Calculations on MgIrCuZn (Pmmm) with SevenNet-l3i5 (machine-learned potential) (remark: doubtful: it relaxed to a cell whose proportions differ from the given one's by over 8%) yield a minimum optical phonon frequency ω_min at the Γ point (imaginary modes negative) of 84.39 cm-1.
With PBEsol, we obtain for LiCaBN2 (I-4m2) a minimum optical phonon frequency ω_min at the Γ point (imaginary modes negative) of 116.0 cm-1, a mean clamped-ion dielectric constant of 3.205, a zero-frequency electronic refractive index (directional average) of 1.790 and a refractive index difference n_e − n_o of 0.195.
With r²SCAN, we obtain for Hf2Rh6C (Fm-3m) a minimum optical phonon frequency ω_min at the Γ point (imaginary modes negative) of 94.93 cm-1.
With MACE-MPA-0 (machine-learned potential), we obtain for Au2GaSe3 (Cc) a minimum optical phonon frequency ω_min at the Γ point (imaginary modes negative) of 14.81 cm-1.
With PBEsol, we obtain for MgTaPt2 (Fm-3m) a minimum optical phonon frequency ω_min at the Γ point (imaginary modes negative) of 31.79 cm-1.
Calculations on C6H15N3O7 (P2_1) with HSE06+D3(BJ) yield a minimum optical phonon frequency ω_min at the Γ point (imaginary modes negative) of 45.48 cm-1.
With SG4, we obtain for Ag3AuS2 (R32) a minimum optical phonon frequency ω_min at the Γ point (imaginary modes negative) of 33.86 cm-1, a mean clamped-ion dielectric constant of 8.951 and a zero-frequency electronic refractive index (directional average) of 2.992.
With MACE-MPA-0 (machine-learned potential), we obtain for Ir3Si4 (R-3m) a minimum optical phonon frequency ω_min at the Γ point (imaginary modes negative) of 62.51 cm-1.
With optB88-vdW, we obtain for PtPd2In (P4/mmm) a minimum optical phonon frequency ω_min at the Γ point (imaginary modes negative) of 98.20 cm-1.
With PET-OMat-S (machine-learned potential), we obtain for Au3Ag6Sn2Bi (P3m1) a minimum optical phonon frequency ω_min at the Γ point (imaginary modes negative) of 13.47 cm-1.
With MACE-MPA-0 (machine-learned potential), we obtain for Fe2PtCo3Ir2 (Pmmm) a minimum optical phonon frequency ω_min at the Γ point (imaginary modes negative) of 81.30 cm-1.
With PBEsol, we obtain for Zn4SSe2Te (I-42m) a minimum optical phonon frequency ω_min at the Γ point (imaginary modes negative) of 65.73 cm-1.
Calculations on Mo3Pt5 (Cmmm) with MEAM (force field) (remark: doubtful: it relaxed to a cell whose proportions differ from the given one's by over 8%) yield a minimum optical phonon frequency ω_min at the Γ point (imaginary modes negative) of 80.79 cm-1.
With GFN1-xTB (tight binding), we obtain for WNb2S6 (P-6m2) (remark: doubtful: it relaxed to a cell whose proportions differ from the given one's by over 8%) a minimum optical phonon frequency ω_min at the Γ point (imaginary modes negative) of 11.43 cm-1.
Calculations on FeCoMn (Pnma) with PET-OMat-S (machine-learned potential) yield a minimum optical phonon frequency ω_min at the Γ point (imaginary modes negative) of 145.3 cm-1.
With SevenNet-0 (machine-learned potential), we obtain for MnCo4Pd (P2/m) a minimum optical phonon frequency ω_min at the Γ point (imaginary modes negative) of 57.01 cm-1.